Formula  Symmetry  Case  Theory  Remark  Result
ScSeF  P4/nmm  -  PET-MAD-S 1.6 (machine-learned potential)  -  K$_{0}$ 104 GPa
InAuSe$_{2}$  R$\bar{3}$m  -  LDA  doubtful: it includes the strain energy of another functional's geometry  ΔE$_{f}$ -0.1 eV atom⁻¹
PdCs$_{2}$Br$_{3}$Cl  Amm2  -  AM05  -  atomic volume 41 Å^3/atom
Pb$_{5}$CuY  P4/mmm  -  r²SCAN-L  -  density of states within about 0.2 eV of the Fermi energy 0.506 states/eV per atom
Sc3Rh3Fe2CoCd3  Imm2  -  HSE06  doubtful: it relaxed to a cell whose proportions differ from the given one's by over 8%  magnetization M 0.5 μ_B/atom
In<sub>3</sub>GaAlSb<sub>5</sub>  R3m  -  r²SCAN  -  lowest q = 0 optical phonon frequency ν$_{opt}$ (minus sign if imaginary) 28.22 cm-1; average κ$_{L}$ at 300 K 11.41 W/(m·K); phonon thermal conductivity perpendicular to the c-axis at 300 K 13.02 W/(m·K); c-axis component of the lattice thermal conductivity tensor at 300 K 8.190 W/(m·K); directionally averaged lattice thermal conductivity at 300 K without isotope scattering 11.52 W/(m·K)
CsPSSe2  Immm  -  PBEsol+D3(BJ)  doubtful: it relaxed to a cell whose proportions differ from the given one's by over 8%  atomic volume 28 Å^3/atom
Al$_{4}$HgAs$_{4}$S  R3m  -  HSE06  -  calculated VBM–CBM gap 2.0 eV
Sn$_{2}$Ge$_{4}$Se$_{2}$Te$_{3}$S  Cm  -  r²SCAN  -  calculated VBM–CBM gap 0.3 eV
HgCu$_{2}$SiSSe$_{3}$  Cm  -  r²SCAN  -  atomic volume 22 Å^3/atom
Ni$_{4}$ZrHf$_{2}$Sb$_{4}$  I$\bar{4}$2m  -  HSE06  -  ΔE$_{f}$ -0.8 eV atom⁻¹
Al$_{2}$SiTe  I$\bar{4}$2d  -  r²SCAN  -  hole conductivity effective mass (directional harmonic mean) 0.271 m₀; modulus of rigidity (Hill average) 33.27 GPa; polycrystalline Young's modulus (Hill) 83.94 GPa; elastic stiffness constant C$_{11}$ 88.73 GPa; elastic stiffness constant C$_{12}$ 43.17 GPa
Cu$_{4}$Ti$_{3}$  I4/mmm  +1% uniaxial strain along [001]  PBEsol  -  calculated VBM–CBM gap 0.0 eV
Pt$_{6}$CaB$_{2}$  P6/mmm  -  LDA  -  density of states within about 0.2 eV of the Fermi energy 0.290 states/eV per atom
K2NaH2F  Cm  -2.4% biaxial strain in the (001) plane  PBEsol  -  atomic volume 18 Å^3/atom
Cs2Rb2OBr2  I4/mmm  -  r²SCAN+D3(BJ)-ATM  -  static relative permittivity 8